{"formula": "single interstitial Mg atom in a-TiN", "case": "inserted into the largest voids, then relaxed, average over sites", "xc": "RPBE on r2SCAN geometries", "remark": "not checked against measurements; a learned potential made the glass", "solution energy referenced to bulk Mg [eV]": 0.26}
{"formula": "Si vacancy with added 2 H near the interface of SiO2 on Si(001) (model 3)", "case": "3.4 Å from interface 1 on the Si side", "xc": "DFT (r2SCAN)", "remark": "one site in one model; the same calculation in HSE06 missed its lab check", "thermodynamic transition level ε(0/-1) relative to the Si valence band maximum [eV]": 0.71}
{"formula": "gas-phase reaction MoO(OiPr)4 → Mo(O)H(OiPr)3 + Me2CO", "xc": "transition-state theory on PBE0-D3(BJ)//ωB97M-V", "remark": "not checked against measurements", "log10 of the high-pressure-limit rate constant in s⁻¹ at 200 °C": -5.6, "log10 of the high-pressure-limit rate constant in s⁻¹ at 300 °C": -2.3, "log10 of the high-pressure-limit rate constant in s⁻¹ at 400 °C": 0.1}
{"formula": "restructured pre-fluorinated m-HfO2(-111) carrying F, after O-to-F exchange of 3.1 O nm⁻² at 2 F per O removed", "case": "in-plane supercell area: 1.31 nm2", "xc": "r2SCAN+rVV10", "remark": "a rebuilt layer, which a real surface needn't reach", "⟨q_Bader⟩, added F, CN_Hf = 2 [e]": -0.74, "mean length of the F-Hf bonds formed by added F with Hf coordination number 2 [Å]": 2.088}
{"formula": "the reaction AlH2(N(CH3)2)* → AlH(N(CH3)2)* + H* on Al-terminated Al3Ti(110)", "xc": "rev-vdW-DF2", "Al-H bond length in the transition state (breaking bond) [Å]": 3.12, "magnitude of the TS imaginary frequency with the slab atoms held fixed [1/cm]": 442, "net charge on the adsorbate at the saddle point (Bader partitioning) [e]": -1.20, "ZPE difference between transition state and initial state [eV]": -0.07}
{"formula": "rutile TiO2 with 1 Al_Ti and 1 H_i per 8-f.u. cell", "case": "(110) epilayer commensurately strained on RuO2, most stable atomic arrangement identified, sp. gr. P1", "xc": "DFT-PBEsol", "remark": "not checked against measurements", "ω_min of the optical phonons at Γ (25-atom cell, nonanalytic term excluded) [1/cm]": 54, "highest Γ-point optical phonon frequency (25-atom cell, without LO-TO splitting) [1/cm]": 3175}
{"formula": "(Sc, Ta)-codoped t-ZrO2 (P42/nmc) with dopants on 6.25% and 6.25% of cation sites, respectively", "case": "zero stress, one Zr28Sc2Ta2O64 special quasirandom structure (SQS)", "xc": "DFT (r2SCAN)", "remark": "not checked against measurements", "pseudocubic lattice parameter, shortest axis [Å]": 5.082, "intermediate pseudocubic lattice parameter [Å]": 5.083, "max(a_pc, b_pc, c_pc) [Å]": 5.225}
{"formula": "(100) 180° domain wall in orthorhombic Pca21 Hf0.5Zr0.5O2", "case": "with the tetragonal pattern kept and the polar layers in register, cations ordered in planes that alternate along c, at +2% biaxial strain across the polar axis", "xc": "HSE06 on r2SCAN+rVV10 geometries", "remark": "not checked against measurements; the cell's two walls differ", "domain-wall energy [mJ/m²]": 139.4, "barrier to translate the whole wall by one step with each O remaining in its original cation tetrahedron [mJ/m²]": 97.0}
{"formula": "low-density a-InGaZnO4 (ρ = 5.53 g/cm³)", "case": "O atom (bonded to 1 In, 1 Ga and 2 Zn; 2.68 Å from the defect) at interstitial H (charge -1; as H on metal; nearest metals Zn at 1.6 Å, In at 2.0 Å, Zn at 3.2 Å, Zn at 3.3 Å and In at 3.7 Å)", "xc": "DFT (r2SCAN)", "remark": "such values missed their lab check; a learned potential made the glass; usually not the lowest form at this charge; the sign means little, as η is near 1", "oxygen-17 quadrupolar coupling C_Q [MHz]": -2.82, "quadrupole asymmetry parameter η": 0.97}
{"formula": "a-Al2O3 slab with 7.2 surface OH per nm²", "case": "Mo(CO)6 adsorbed on a full inhibitor layer of isopropanol (bound by iPrOH + OH* → C3H7O* + H2O; 3.6 per nm²), less one molecule per cell,, 1.11 nm² periodic slab model", "xc": "r2SCAN+rVV10", "remark": "not checked against measurements; one patch of a glass that a learned potential made; the slab has a lower form", "ΔE_ads for the molecularly adsorbed state (negative = stable) [eV]": -0.70}
{"formula": "pristine mixed-dimer-terminated InP(001)-2×4", "case": "reaction CBr4(g) → CBr3* + Br* (dissociative adsorption; CBr3 goes to the In atom and Br to the P atom) at the two atoms of one dimer (bare In and bare P), 2.77 nm² simulation cell", "xc": "r2SCAN+rVV10", "remark": "this method missed its lab check on barriers", "activation energy from the adsorbed state [eV]": 0.66, "apparent barrier referenced to separated reactants [eV]": -0.10, "E_a,rev [eV]": 1.29}
{"formula": "germanium dangling bond back-bonded to three germanium atoms near the interface of HfO2 with Ge(001)", "case": "interface 1 (HfO2 on the upper Ge(001) face), 0.4 Å into the Ge", "xc": "DFT (r2SCAN)", "remark": "one site in one model; one charge is only metastable; a nearby site is lower; a lower state of another sort isn't counted; the same calculation in HSE06 failed its lab check on Si and SiC", "thermodynamic transition level ε(+1/0) relative to the Ge valence band maximum [eV]": -0.53}
{"formula": "GeO2 layer on the (110) surface of germanium", "case": "Ge atom (bonded to 1 H at 1.51 Å and 3 O at 1.74 to 1.77 Å; 2.0 Å into the amorphous GeO2 from the interface) in a stack", "xc": "PBEsol ΔSCF on HSE06 geometries", "remark": "atoms' shifts narrowly missed their lab check; one small model of the interface; includes this model's interface dipole", "Ge 2p core-level shift with respect to the mean binding energy in the germanium interior [eV]": 1.36, "initial-state component of the Ge 2p chemical shift from the mean peak position inside the germanium [eV]": -0.25, "electronic relaxation contribution to the Ge 2p BE shift from the average over interior atoms of the germanium layer [eV]": 1.61}
{"formula": "the gas-phase dissociation Si(nPr)(OMe)⁻ → Si(OMe)⁻ + nPr", "xc": "ωB97M-V//ωB97X-D3(BJ)", "remark": "not checked against measurements", "energy of dissociation at 0 K [eV]": 2.73}
{"formula": "tetragonal WSi2", "sg": "I4/mmm, No. 139", "case": "C11b crystal, pulled along [001], hydrostatic confining pressure held at 8 GPa, other stresses relaxed, stress and strain exclude the hydrostatic preload", "xc": "DFT (r2SCAN)", "remark": "past the first instability in r2SCAN", "lowest vibrational frequency of a small supercell strained 10% in tension (rigid translations removed, imaginary shown as negative) [THz]": -0.99, "lowest vibrational frequency of a small supercell strained 15% in tension (rigid translations removed, imaginary shown as negative) [THz]": -3.50}
{"formula": "amorphous GaF3 (a-GaF3)", "case": "reaction Ga* + 3 F* + 3 SiCl4(g) → Ga vacancy + GaCl3(g) + 3 SiFCl3(g) at a top Ga atom (originally bonded to 5 F), in-plane supercell area: 1.39 nm2", "xc": "HSE06-D3(BJ)//r2SCAN+rVV10", "remark": "r2SCAN+rVV10 missed its lab check on which materials etch; one site of one small amorphous model", "overall reaction energy per removed atom [eV]": 0.13}